Computed values

Crystal, Space group, Theory, Computed smallest same-k valence-to-conduction gap with SOC [eV]
BaAg2Te2, "I4/mmm, #139", r2SCAN+rVV10, 0.94
Li3Cu3Ta2S8, "I222, #23", DFT (r2SCAN), 2.33
RbHgF5, "C2/m, #12", DFT (r2SCAN), 0.20
Na2LiTaS4, P-42m, r2SCAN+rVV10, 3.61
Cs4AuHF2, "P2/m, #10", r2SCAN+rVV10, 2.48
Ra4SnI4, "C2/m, #12", r2SCAN+rVV10, 0.68
NaTl2InCl6, I4/m, r2SCAN+rVV10, 4.15
stannous pyrophosphate, "P-1, #2", r2SCAN+rVV10, 3.01
Ca11Zn6Sb12, C2/m, r2SCAN+rVV10, 0.26
Li3Bi7S12, C2/m, DFT (r2SCAN), 0.83
Tl3BrCl2, "Immm, #71", r2SCAN+rVV10, 2.18
CsSnBrF2, "Cm, #8", r2SCAN+rVV10, 4.19
Ra2LaPaO6, "C2/m, #12", DFT (r2SCAN), 3.37
Th2Ta2O9, "C222_1, #20", DFT (r2SCAN), 3.78
BaSrYBiO6, "P222, #16", DFT (r2SCAN), 2.71
ordered Cs0.5Li0.5SrI3, "R3, #146", r2SCAN+rVV10, 4.22